According to r2SCAN, gallium substituting for hafnium near the interface of amorphous HfO₂ on amorphous InGa₃Zn₂O₈ (5.8 Å from interface 2 in a-HfO₂, coordinated by 7 O) (remark: one site in one model; the glass itself may hold the carrier; includes a wider rearrangement of the stack; involves a charge at which the stack's own anions bond to each other; the same calculation in HSE06 missed its lab check) has a transition level above valence band of amorphous InGa3Zn2O8 (+1/-1) of 0.17 eV.